When Ta11GaSi24 (space group C2) is calculated with DFT (r2SCAN), the formation energy is -0.33 eV/atom.
When GaAl2N3 (space group Cm, No. 8) is calculated with hybrid DFT (HSE06), the magnetic moment is 0.00 μB/atom.
We ran DFT (r2SCAN) on Ho2PSe (space group Pmmn, No. 59) (remark: 4f moments left out) and found that its magnetic moment is 0.00 μB/atom.
When Ba7Ti6O19 (space group C2/m, No. 12) is calculated with DFT (r2SCAN), the density is 5.58 g/cm³, the energy above competing phases is 35 meV/atom and the cohesive energy is 6.36 eV/atom.
When Pd3As (space group I-4, No. 82) is calculated with DFT (r2SCAN), the formation energy is -0.37 eV/atom.
We ran HSEsol on La15Mo8SbO48 (space group Cm, No. 8) and found that its formation energy is -2.89 eV/atom.
When the (331) surface of Mn2CoAl (space group F-43m) is calculated with DFT (r2SCAN), the surface energy is 2.36 J/m2.
We ran r2SCAN+rVV10 on Au3In20MoSe32 (space group Cm, No. 8) and found that its shear modulus is 15 GPa and its Young's modulus is 40 GPa.
When the (114) surface of BaZnBi2 (space group I4/mmm) is calculated with DFT (r2SCAN), the surface energy is 0.48 J/m2.
We ran DD-r2SCANH with spin-orbit coupling on ordered Hg0.5Zn0.5S (space group R3m, No. 160) and found that its excess of the least direct gap over the band gap by DD-r2SCANH is 0.00 eV.
We ran r2SCAN+rVV10 on the (10-17) surface of CrTiN2 (space group R-3m) and found that its surface energy is 2.24 J/m2.
We ran DFT (r2SCAN) on FeIn2 (space group P4/mmm, No. 123) (elements: metals) and found that its energy of the cheapest swap of two unlike atoms is 2.33 eV.
When Ce2InO2 (space group I4/mmm, No. 139) is calculated with r2SCAN+rVV10, the formation energy is -2.62 eV/atom.
When hexagonal praseodymium trihydroxide is calculated with DFT (r2SCAN) (remark: 4f moments left out), the magnetic moment is 0.00 μB/atom.
When Mg2AsN3 (space group Imm2) is calculated with DFT (r2SCAN), the magnetic moment is 0.00 μB/atom.
When Ca2BiVO6 (space group Cmc21, No. 36) is calculated with hybrid DFT (HSE06), the formation energy is -2.54 eV/atom.
When PmIr2P2 (space group P4/nmm, No. 129) is calculated with DFT (r2SCAN), the formation energy is -1.12 eV/atom.
We ran DFT (r2SCAN) on HfAsSe (space group Immm, No. 71) and found that its energy of the cheapest swap of two unlike atoms is 4.12 eV.
We ran DD-RSH-CAM with spin-orbit coupling on ZnGaAsS (space group Pmn21, No. 31) and found that its calculated band gap is 2.18 eV.
When Pd2Te3 (space group R-3m, No. 166) is calculated with r2SCAN+rVV10, the energy of the cheapest swap of two unlike atoms is 1.39 eV.
When BiScTe3 (space group Pnma, No. 62) is calculated with hybrid DFT (HSE06), the calculated band gap is 1.22 eV.
We ran DFT (r2SCAN) on CuCdAlS3 (space group Cm, No. 8) and found that its density is 4.05 g/cm³, its energy above competing phases is 28 meV/atom and its cohesive energy is 3.79 eV/atom.
When TiGeTe6 (space group C2/m, No. 12) is calculated with r2SCAN+rVV10, the magnetic moment is 0.00 μB/atom.
We ran r2SCAN+rVV10 on PbSn3Te4 (space group Pm-3m, No. 221) (remark: without spin-orbit coupling) and found that its calculated band gap is 0.08 eV.
When La2Si3O9 (space group P63/m, No. 176) is calculated with r2SCAN+rVV10, the bulk modulus is 64 GPa.
We ran DFT (r2SCAN) on Fe4Ta2O9 (space group P-1) and found that its formation energy is -2.12 eV/atom.
When the (001) surface of orthorhombic CaZrO3 (space group Pnma) is calculated with r2SCAN+rVV10, the surface energy is 1.49 J/m2.
We ran r2SCAN+rVV10 on Ag2ZnSiTe4 (space group I-4) and found that its surface energy of the lowest termination of (001) is 0.431 J/m².
When BaCd15Be8O24 (space group P1, No. 1) is calculated with r2SCANh, the magnetic moment is 0.00 μB/atom.
When a substitutional arsenic impurity at the calcium site in Ca4ZrN4 (space group P-1, No. 2) is calculated with the study of a defect in HSE06 (with r2SCAN's lattice and size correction), the defect's donor level by HSE06, below the conduction-band bottom is 0.73 eV, the defect's acceptor level by HSE06, above the valence-band top is 1.93 eV and the defect's deepest level by HSE06, from the nearer band edge is 0.84 eV.
We ran DFT (r2SCAN) on a (1 1 0)-oriented MnCo2Ga8 surface (space group Cmmm, No. 65) and found that its surface energy is 1.23 J/m2.
When CaZrTi2O7 (space group P-1, No. 2) is calculated with DFT (r2SCAN), the bulk modulus is 174 GPa.